At the LAK on r2SCAN geometries level, Mn-doped SiGe (F-43m, 6.25% of Si sites substituted, 1.5×10²¹ cm⁻³) (ordered alloy, periodically repeated neutral dopants, lattice constants fixed at the undoped r2SCAN values, no SOC) (remark: not checked against measurements) shows a calculated band gap of the undoped host of 1.112 eV.

According to TASK on r2SCAN geometries, Zn2SnO4 (P4122) with Sb at 6.25% of the Sn positions and a dopant density of 7.7×10^20 cm^-3 (periodic dopants in the neutral charge state, lattice vectors of the r2SCAN-relaxed undoped host, spin-orbit effects omitted) (remark: not checked against measurements) has a calculated band gap of the undoped host of 2.894 eV.

At the r²SCAN level, Hf-substituted GaAs (F-43m, 1.56% Hf occupancy on the Ga site, 3.4×10²⁰ cm⁻³) (periodic dopants in the neutral charge state, lattice vectors of the r2SCAN-relaxed undoped host, spin-orbit effects omitted) (remark: not checked against measurements) shows a calculated band gap of the undoped host of 0.925 eV.

According to r²SCAN, C-substituted BP (F-43m, 1.56% C occupancy on the P site, 6.7×10²⁰ cm⁻³) (periodic dopants in the neutral charge state, lattice vectors of the r2SCAN-relaxed undoped host, spin-orbit effects omitted) (remark: not checked against measurements) has a calculated band gap of the undoped host of 1.412 eV.

According to TASK on r2SCAN geometries, wurtzite CdS (P63mc) with I on 2.78% of the S sites (5.5×10²⁰ cm⁻³) (periodic array of neutral dopants, at the undoped r2SCAN+rVV10 lattice, no spin-orbit coupling) (remark: not checked against measurements) has a calculated band gap of the undoped host of 2.785 eV.

At the TASK on r2SCAN geometries level, Li-substituted CdTe (F-43m, 1.56% Li occupancy on the Cd site, 2.3×10²⁰ cm⁻³) (periodically repeated neutral impurity, at the pure host's r2SCAN+rVV10 lattice constants, SOC not included) (remark: not checked against measurements) shows a calculated band gap of the undoped host of 1.981 eV.

According to HSE06 on r2SCAN geometries, heavily sulfur-doped 3C-SiC (F-43m) with 1.56% silicon-site substitution (7.6×10²⁰ cm⁻³) (neutral dopant in a -43m configuration, repeated periodically, cell clamped at the dopant-free r2SCAN lattice, SO coupling ignored) (remark: not checked against measurements) has a calculated band gap of the undoped host of 2.223 eV.

According to HSE06 on r2SCAN geometries, Ge (Fd-3m) with Pb on 0.781% of the Ge sites (3.4×10²⁰ cm⁻³) (periodic array of neutral dopants, at the undoped r2SCAN lattice, no spin-orbit coupling, conduction band edge taken at L) (remark: not checked against measurements; the band edge that is followed isn't the host's outermost in this method) has a calculated band gap of the undoped host of 0.736 eV.